| Formula | Case | Functional | Remark | Result |
|---|---|---|---|---|
| wurtzite AlN carrying Zn on the cation sublattice at 8.33% site occupancy and O on the anion sublattice at 8.33% site occupancy | stress-free, one quasi-random Al44Zn4N44O4 cell, single domain | DFT-HSE06 | the same calculation in r2SCAN+rVV10 missed its lab check | piezoelectric charge constant d33 5.3 pm/V; piezoelectric charge constant d31 -2.2 pm/V; piezoelectric charge constant d15 -2.8 pm/V; effective piezoelectric coefficient d33,f of a clamped film along c 4.01 pm/V |
| Al-doped wurtzite Ga₀.₇₅Sc₀.₂₅N with Al on 25% of cation sites | stress-free, one quasi-random Ga24Sc12Al12N48 cell, single domain | r²SCAN+rVV10 | this method missed its lab check | piezoelectric charge constant d33 10.5 pm/V; piezoelectric charge constant d31 -4.1 pm/V; piezoelectric charge constant d15 -3.1 pm/V; effective piezoelectric coefficient d33,f of a clamped film along c 6.66 pm/V |
| Sc-doped wurtzite GaN with Sc on 29.2% of cation sites | stress-free, one quasi-random Ga34Sc14N48 cell, single domain | DFT-r2SCAN | the same calculation in r2SCAN+rVV10 missed its lab check | piezoelectric charge constant d33 9.2 pm/V; piezoelectric charge constant d31 -3.7 pm/V; piezoelectric charge constant d15 -3.1 pm/V; effective piezoelectric coefficient d33,f of a clamped film along c 5.76 pm/V |
| polar orthorhombic ZrO₂ (space group 29) with a cation-site Ge fraction of 3.12% | stress-free, one quasi-random Zr31GeO64 cell, single domain, axis 1 the long one and 3 along the polarization as counted from fluorite | DFT (LDA) | not checked against measurements | piezoelectric charge constant d33 -3.3 pm/V; piezoelectric charge constant d31 -1.5 pm/V; piezoelectric charge constant d32 -3.0 pm/V; piezoelectric charge constant d15 -2.5 pm/V; piezoelectric charge constant d24 10.4 pm/V; effective piezoelectric coefficient d33,f of a clamped film along c -4.87 pm/V |
| La,F-codoped polar orthorhombic Hf₀.₅Zr₀.₅O₂ (Pca2₁) with La on 3.12% of cation sites and F on 1.56% of anion sites | stress-free, one quasi-random Zr16Hf15LaO63F cell, single domain, axis 1 the long one and 3 along the polarization as counted from fluorite | DFT-HSE06 | not checked against measurements | piezoelectric charge constant d33 -1.8 pm/V; piezoelectric charge constant d31 -4.7 pm/V; piezoelectric charge constant d32 -1.8 pm/V; piezoelectric charge constant d15 -4.2 pm/V; piezoelectric charge constant d24 6.4 pm/V; effective piezoelectric coefficient d33,f of a clamped film along c -3.60 pm/V |
| Pca21-phase HfO₂ doped with 3.12% Y and 3.12% Sc (cation-site basis) and containing 1.56% compensating O vacancies (O-site basis) | stress-free, one quasi-random Hf30YScO63 cell, single domain, axis 1 the long one and 3 along the polarization as counted from fluorite | DFT-r2SCAN | not checked against measurements | piezoelectric charge constant d33 -1.4 pm/V; piezoelectric charge constant d31 -3.3 pm/V; piezoelectric charge constant d32 -1.6 pm/V; piezoelectric charge constant d15 -3.0 pm/V; piezoelectric charge constant d24 6.8 pm/V; effective piezoelectric coefficient d33,f of a clamped film along c -2.87 pm/V |
| GaN:As (wurtzite, 2.08% of anion sites substituted) | stress-free, Ga48N47As cell, single domain | DFT-HSE06 | the same calculation in r2SCAN+rVV10 missed its lab check | piezoelectric charge constant d33 2.5 pm/V; piezoelectric charge constant d31 -1.3 pm/V; piezoelectric charge constant d15 -2.8 pm/V; effective piezoelectric coefficient d33,f of a clamped film along c 1.87 pm/V |
| wurtzite GaN co-doped with Li (4.17% of cation sites) and P (4.17% of cation sites) | stress-free, one quasi-random Ga44Li2P2N48 cell, single domain | r²SCAN+rVV10 | this method missed its lab check | piezoelectric charge constant d33 2.7 pm/V; piezoelectric charge constant d31 -1.4 pm/V; piezoelectric charge constant d15 -3.2 pm/V; effective piezoelectric coefficient d33,f of a clamped film along c 2.01 pm/V |
| wurtzite AlN co-doped with Ga (12.5% of cation sites) and La (12.5% of cation sites) | stress-free, one quasi-random Al36Ga6La6N48 cell, single domain | DFT-HSE06 | the same calculation in r2SCAN+rVV10 missed its lab check | piezoelectric charge constant d33 6.7 pm/V; piezoelectric charge constant d31 -2.9 pm/V; piezoelectric charge constant d15 -6.2 pm/V; effective piezoelectric coefficient d33,f of a clamped film along c 4.70 pm/V |
| polar orthorhombic HfO₂ (space group 29) with a cation-site Ce fraction of 25% | stress-free, one quasi-random Hf24Ce8O64 cell, single domain, axis 1 the long one and 3 along the polarization as counted from fluorite | DFT-HSE06 | not checked against measurements | piezoelectric charge constant d33 -1.6 pm/V; piezoelectric charge constant d31 -2.9 pm/V; piezoelectric charge constant d32 -1.4 pm/V; piezoelectric charge constant d15 -2.9 pm/V; piezoelectric charge constant d24 7.1 pm/V; effective piezoelectric coefficient d33,f of a clamped film along c -2.92 pm/V |
| wurtzite GaN co-doped with Mg (16.7% of cation sites) and Hf (16.7% of cation sites) | stress-free, one quasi-random Ga32Mg8Hf8N48 cell, single domain | DFT-HSE06 | the same calculation in r2SCAN+rVV10 missed its lab check | piezoelectric charge constant d33 9.8 pm/V; piezoelectric charge constant d31 -3.7 pm/V; piezoelectric charge constant d15 -3.1 pm/V; effective piezoelectric coefficient d33,f of a clamped film along c 6.52 pm/V |
| Zn₀.₆₇Mg₀.₃₃O:Se (wurtzite, 2.08% of anion sites substituted) | stress-free, one quasi-random Zn32Mg16O47Se cell, single domain | DFT-HSE06 | the same calculation in r2SCAN+rVV10 missed its lab check | piezoelectric charge constant d33 12.7 pm/V; piezoelectric charge constant d31 -5.7 pm/V; piezoelectric charge constant d15 -9.0 pm/V; effective piezoelectric coefficient d33,f of a clamped film along c 6.94 pm/V |
| polar orthorhombic (Pca21) HfO₂ with Sc on 3.12% of the cation sites and Ta on 3.12% of the cation sites | stress-free, one quasi-random Hf30ScTaO64 cell, single domain, axis 1 the long one and 3 along the polarization as counted from fluorite | DFT-HSE06 | not checked against measurements | piezoelectric charge constant d33 -1.6 pm/V; piezoelectric charge constant d31 -4.2 pm/V; piezoelectric charge constant d32 -1.5 pm/V; piezoelectric charge constant d15 -3.6 pm/V; piezoelectric charge constant d24 5.5 pm/V; effective piezoelectric coefficient d33,f of a clamped film along c -3.14 pm/V |
| Pca21-phase HfO₂ doped with 3.12% La and 3.12% Sc (cation-site basis) and containing 1.56% compensating O vacancies (O-site basis) | stress-free, one quasi-random Hf30LaScO63 cell, single domain, axis 1 the long one and 3 along the polarization as counted from fluorite | DFT (LDA) | not checked against measurements | piezoelectric charge constant d33 -2.7 pm/V; piezoelectric charge constant d31 -1.0 pm/V; piezoelectric charge constant d32 -2.5 pm/V; piezoelectric charge constant d15 -1.6 pm/V; piezoelectric charge constant d24 6.9 pm/V; effective piezoelectric coefficient d33,f of a clamped film along c -3.93 pm/V |
| wurtzite AlN co-doped with B (16.7% of cation sites) and Lu (16.7% of cation sites) | stress-free, one quasi-random Al32B8Lu8N48 cell, single domain | DFT-PBEsol | the same calculation in r2SCAN+rVV10 missed its lab check | piezoelectric charge constant d33 10.2 pm/V; piezoelectric charge constant d31 -4.5 pm/V; piezoelectric charge constant d15 -2.7 pm/V; effective piezoelectric coefficient d33,f of a clamped film along c 6.05 pm/V |
| Y-doped wurtzite GaN with Y on 50% of cation sites | stress-free, one quasi-random Ga24Y24N48 cell, single domain | DFT-HSE06 | the same calculation in r2SCAN+rVV10 missed its lab check | piezoelectric charge constant d33 39.5 pm/V; piezoelectric charge constant d31 -17.0 pm/V; piezoelectric charge constant d15 -2.2 pm/V; effective piezoelectric coefficient d33,f of a clamped film along c 15.67 pm/V |